Calculated properties

Within Buckingham (force field), the (100) surface of TiO2-II (Pbcn) (9.2 Å film) is found to have a surface energy of 2.42 J/m2. In the lab, TiO2 (rutile, P42/mnm) shows a mean surface energy of 2.2 J/m² (surface enthalpy).